Calculations on a neutral As monovacancy (V_As) (site 1 of 3) in Ga3NAs2 (Pmm2, #25) (24-atom supercell) with DFT-r2SCAN yield a mean outward shift of the defect site's first shell of neighbours of -0.244 Å and a largest shift of a host atom of 0.715 Å.
Calculations on a neutral Ir monovacancy (V_Ir) in rubidium iridium oxide Rb4IrO4 (C2/m, #12) (36-atom supercell) with DFT-r2SCAN yield a mean outward shift of the defect site's first shell of neighbours of 0.444 Å and a largest shift of a host atom of 0.464 Å.
With DFT-r2SCAN, we obtain for a neutral Ta vacancy (6-fold site) in HfTa3C2 (P63/mmc) (48-atom cell) a mean outward shift of the defect site's first shell of neighbours of 0.067 Å and a largest shift of a host atom of 0.093 Å.
With DFT-r2SCAN, we obtain for a neutral Cu monovacancy (V_Cu) (next to 2 Cu and 10 Ni) in intermetallic Ni8Cu3 (C2/m, #12) (33-atom supercell) a mean outward shift of the defect site's first shell of neighbours of -0.039 Å and a largest shift of a host atom of 0.051 Å.
With DFT-r2SCAN, we obtain for a neutral S vacancy (site 2 of 3) in Ti4PdS8 (C2/m) (26-atom cell) a mean outward shift of the defect site's first shell of neighbours of 0.313 Å and a largest shift of a host atom of 0.370 Å.
Calculations on a neutral Zn monovacancy (V_Zn) (site 2 of 5) in Zn5MgS5Te (P3m1, #156) (48-atom supercell) with DFT-r2SCAN yield a mean outward shift of the defect site's first shell of neighbours of -0.018 Å and a largest shift of a host atom of 0.176 Å.
With DFT-r2SCAN, we obtain for a neutral Sn-on-Cd antisite defect (Sn_Cd) in ilmenite cadmium metastannate (R-3, #148) (40-atom supercell) a mean outward shift of the defect site's first shell of neighbours of 0.027 Å and a largest shift of a host atom of 0.060 Å.
Calculations on a neutral Al monovacancy (V_Al) in copper zinc aluminum telluride Cu2ZnAlTe4 (I-42m, #121) (32-atom supercell) with DFT-r2SCAN yield a mean outward shift of the defect site's first shell of neighbours of -0.138 Å and a largest shift of a host atom of 0.139 Å.